Simulation summary

## beta-gallium sesquioxide, Te_O, on the O site with 3 Ga neighbours at a mean 1.91 Å, net spin 0 μB at charge +2 and 1 μB at charge +1
r2SCAN results
remark: a lower electronic state was found; one charge is never the lowest (negative U); from an extrapolated curve; such values missed their lab check
relaxation energy in charge state +1, from the equilibrium geometry of charge state +2: 1.75 eV
S (q = +1, from the q = +2 geometry): 51

## bixbyite diindium trioxide [Ia-3, no. 206], P_O, net spin 1 μB at charge +2 and 0 μB at charge +1
r2SCAN results
remark: it has rearranged away from the named sites; one charge is never the lowest (negative U); such values missed their lab check
relaxation energy in charge state +2, from the equilibrium geometry of charge state +1: 0.69 eV
S (q = +2, from the q = +1 geometry): 21
ħΩ (charge +2, +2/+1 configuration coordinate): 26 meV
relaxation energy in charge state +1, from the equilibrium geometry of charge state +2: 0.75 eV
S (q = +1, from the q = +2 geometry): 22
ħΩ (charge +1, +2/+1 configuration coordinate): 28 meV

## monoclinic hafnium(IV) oxide, Mn_Hf, net spin 4 μB at charge +1 and 3 μB at charge 0
HSE06 results
remark: the spin is unsure; from an extrapolated curve; such values missed their lab check
relaxation energy in charge state +1, from the equilibrium geometry of charge state 0: 0.97 eV
S (q = +1, from the q = 0 geometry): 28

## wurtzite GaN [P63mc], Sc on Ga's site next to interstitial H, net spin 1 μB at charge 0 and 0 μB at charge -1
HISS results
remark: one charge is never the lowest (negative U); the pair isn't bound at some charges; such values missed their lab check
relaxation energy in charge state 0, from the equilibrium geometry of charge state -1: 0.95 eV
S (q = 0, from the q = -1 geometry): 21
ħΩ (charge 0, 0/-1 configuration coordinate): 43 meV
relaxation energy in charge state -1, from the equilibrium geometry of charge state 0: 1.24 eV
S (q = -1, from the q = 0 geometry): 24
ħΩ (charge -1, 0/-1 configuration coordinate): 49 meV

## gallium monophosphide, O_P-Zn_Ga pair, net spin 1 μB at charge -1 and 0 μB at charge -2
r2SCAN results
remark: one charge is never the lowest (negative U); the pair isn't bound at some charges; such values missed their lab check
relaxation energy in charge state -1, from the equilibrium geometry of charge state -2: 1.11 eV
relaxation energy in charge state -2, from the equilibrium geometry of charge state -1: 0.37 eV

## 4H-carborundum [P6₃mc, no. 186], Be_C, on the quasi-cubic site of C, net spin 1 μB at charge +3 and 0 μB at charge +2
HSE06 results
remark: it has rearranged away from the named sites; such values missed their lab check
relaxation energy in charge state +3, from the equilibrium geometry of charge state +2: 0.65 eV
S (q = +3, from the q = +2 geometry): 17
ħΩ (charge +3, +3/+2 configuration coordinate): 34 meV
relaxation energy in charge state +2, from the equilibrium geometry of charge state +3: 0.69 eV
S (q = +2, from the q = +3 geometry): 15
ħΩ (charge +2, +3/+2 configuration coordinate): 41 meV

## hexagonal lanthanum sesquioxide, Hᵢ, net spin 1 μB at charge 0 and 0 μB at charge -1, in a metastable form at charge 0
HSE06 results
remark: one charge is never the lowest (negative U); such values missed their lab check
relaxation energy in charge state 0, from the equilibrium geometry of charge state -1: 1.15 eV
S (q = 0, from the q = -1 geometry): 38
ħΩ (charge 0, 0/-1 configuration coordinate): 25 meV
relaxation energy in charge state -1, from the equilibrium geometry of charge state 0: 1.28 eV
S (q = -1, from the q = 0 geometry): 41
ħΩ (charge -1, 0/-1 configuration coordinate): 27 meV

## beta-trisilicon tetranitride, Se_N, on the N site with 3 Si neighbours at a mean 1.73 Å, net spin 1 μB at charge 0 and 0 μB at charge -1
HISS results
remark: one charge is never the lowest (negative U); such values missed their lab check
relaxation energy in charge state 0, from the equilibrium geometry of charge state -1: 1.36 eV
S (q = 0, from the q = -1 geometry): 29
ħΩ (charge 0, 0/-1 configuration coordinate): 42 meV
relaxation energy in charge state -1, from the equilibrium geometry of charge state 0: 1.47 eV
S (q = -1, from the q = 0 geometry): 28
ħΩ (charge -1, 0/-1 configuration coordinate): 47 meV

## gallium monoarsenide, Ni_Ga, net spin 2 μB at charge -1 and 1 μB at charge -2
r2SCAN results
remark: one charge would lose its carrier to a band; such values missed their lab check
relaxation energy in charge state -1, from the equilibrium geometry of charge state -2: 0.13 eV
S (q = -1, from the q = -2 geometry): 8.9
ħΩ (charge -1, -1/-2 configuration coordinate): 14 meV
relaxation energy in charge state -2, from the equilibrium geometry of charge state -1: 0.12 eV
S (q = -2, from the q = -1 geometry): 8.6
ħΩ (charge -2, -1/-2 configuration coordinate): 13 meV

## indium gallium zinc oxide [P2/m, no. 10], V_O-V_O pair, with its cations ordered, on the O site with 3 In + 1 Zn neighbours at a mean 2.12 Å and the O site with 3 In + 1 Zn neighbours at a mean 2.12 Å, net spin 1 μB at charge +1 and 0 μB at charge 0, in a metastable form at charge 0
HISS results
remark: one charge is never the lowest (negative U); such values missed their lab check
relaxation energy in charge state +1, from the equilibrium geometry of charge state 0: 1.26 eV
S (q = +1, from the q = 0 geometry): 72
ħΩ (charge +1, +1/0 configuration coordinate): 15 meV
relaxation energy in charge state 0, from the equilibrium geometry of charge state +1: 0.91 eV
S (q = 0, from the q = +1 geometry): 51
ħΩ (charge 0, +1/0 configuration coordinate): 14 meV

## zinc-blende SiGe [F-43m, no. 216], Y_Si, an ordered alloy, net spin 0 μB at charge +1 and 1 μB at charge 0
HISS results
remark: from an extrapolated curve; such values missed their lab check
relaxation energy in charge state +1, from the equilibrium geometry of charge state 0: 0.41 eV

## rutile TiO2 [P42/mnm], Ag on Ti's site, net spin 0 μB at charge -1 and 1 μB at charge -2, in a metastable form at charge -2
HISS results
remark: the spin is unsure; a lower electronic state was found; depends on the cell's size; such values missed their lab check
relaxation energy in charge state -1, from the equilibrium geometry of charge state -2: 1.18 eV
S (q = -1, from the q = -2 geometry): 24
ħΩ (charge -1, -1/-2 configuration coordinate): 43 meV
relaxation energy in charge state -2, from the equilibrium geometry of charge state -1: 1.30 eV
S (q = -2, from the q = -1 geometry): 36
ħΩ (charge -2, -1/-2 configuration coordinate): 31 meV

## diamond (carbon), Sb_C, net spin 0 μB at charge +1 and 1 μB at charge 0
HISS results
remark: such values missed their lab check
relaxation energy in charge state +1, from the equilibrium geometry of charge state 0: 0.32 eV
S (q = +1, from the q = 0 geometry): 8.1
ħΩ (charge +1, +1/0 configuration coordinate): 39 meV
ħΩ (charge 0, +1/0 configuration coordinate): 33 meV
full width at half maximum of the emission band at 0 K for hole capture at charge 0: 0.29 eV

## germanium, Pt_Ge, net spin 1 μB at charge +1 and 0 μB at charge 0
HSE06 results
remark: the spin is unsure; such values missed their lab check
relaxation energy in charge state +1, from the equilibrium geometry of charge state 0: 0.09 eV
S (q = +1, from the q = 0 geometry): 11
ħΩ (charge +1, +1/0 configuration coordinate): 8 meV
relaxation energy in charge state 0, from the equilibrium geometry of charge state +1: 0.11 eV
S (q = 0, from the q = +1 geometry): 10
ħΩ (charge 0, +1/0 configuration coordinate): 11 meV

## elemental silicon, Nbᵢ, net spin 2 μB at charge +1 and 1 μB at charge 0
HSE06 results
remark: such values missed their lab check
relaxation energy in charge state +1, from the equilibrium geometry of charge state 0: 0.08 eV
S (q = +1, from the q = 0 geometry): 3.3
ħΩ (charge +1, +1/0 configuration coordinate): 24 meV
relaxation energy in charge state 0, from the equilibrium geometry of charge state +1: 0.08 eV
S (q = 0, from the q = +1 geometry): 3.2
ħΩ (charge 0, +1/0 configuration coordinate): 25 meV

## hafnium zirconate [Pc, no. 7], V_Zr, net spin 0 μB at charge -2 and 1 μB at charge -3, in a metastable form at charge -3
HSE06 results
remark: a lower electronic state was found; one charge is never the lowest (negative U); from an extrapolated curve; such values missed their lab check
relaxation energy in charge state -3, from the equilibrium geometry of charge state -2: 4.35 eV

## alpha-Al2O3 [R-3c], S on O's site, net spin 0 μB at charge +2 and 1 μB at charge +1
HISS results
remark: one charge is never the lowest (negative U); a lower electronic state was found; such values missed their lab check
relaxation energy in charge state +2, from the equilibrium geometry of charge state +1: 2.83 eV
relaxation energy in charge state +1, from the equilibrium geometry of charge state +2: 3.72 eV

## α-quartz silicon(IV) oxide, Se_O, net spin 1 μB at charge +1 and 0 μB at charge 0
DD-r2SCAN results
remark: such values missed their lab check
relaxation energy in charge state +1, from the equilibrium geometry of charge state 0: 1.06 eV
S (q = +1, from the q = 0 geometry): 20
ħΩ (charge +1, +1/0 configuration coordinate): 43 meV
relaxation energy in charge state 0, from the equilibrium geometry of charge state +1: 1.09 eV
S (q = 0, from the q = +1 geometry): 19
ħΩ (charge 0, +1/0 configuration coordinate): 46 meV

## sinoite (disilicon dinitride oxide), V_Si, net spin 1 μB at charge -3 and 0 μB at charge -4
DD-r2SCAN results
remark: an unsure charge correction; such values missed their lab check
relaxation energy in charge state -3, from the equilibrium geometry of charge state -4: 1.02 eV
S (q = -3, from the q = -4 geometry): 17
ħΩ (charge -3, -3/-4 configuration coordinate): 51 meV
relaxation energy in charge state -4, from the equilibrium geometry of charge state -3: 1.11 eV
S (q = -4, from the q = -3 geometry): 18
ħΩ (charge -4, -3/-4 configuration coordinate): 55 meV

## m-zirconium(IV) oxide, Re_Zr, net spin 1 μB at charge -2 and 0 μB at charge -3
r2SCAN results
remark: one charge is never the lowest (negative U); the spin is unsure; a lower electronic state was found; such values missed their lab check
relaxation energy in charge state -2, from the equilibrium geometry of charge state -3: 0.77 eV
relaxation energy in charge state -3, from the equilibrium geometry of charge state -2: 1.03 eV

## zinc monoxide, Nᵢ, net spin 0 μB at charge +3 and 1 μB at charge +2
r2SCAN results
remark: the same atoms are lower as another defect; a lower electronic state was found; one charge is never the lowest (negative U); one charge would lose its carrier to a band; from an extrapolated curve; such values missed their lab check
relaxation energy in charge state +2, from the equilibrium geometry of charge state +3: 1.27 eV
S (q = +2, from the q = +3 geometry): 49

## aluminium nitride, Ca_Al, net spin 2 μB at charge +1 and 1 μB at charge 0
HISS results
remark: such values missed their lab check
relaxation energy in charge state +1, from the equilibrium geometry of charge state 0: 0.89 eV
S (q = +1, from the q = 0 geometry): 15
ħΩ (charge +1, +1/0 configuration coordinate): 51 meV
relaxation energy in charge state 0, from the equilibrium geometry of charge state +1: 0.93 eV
S (q = 0, from the q = +1 geometry): 15
ħΩ (charge 0, +1/0 configuration coordinate): 55 meV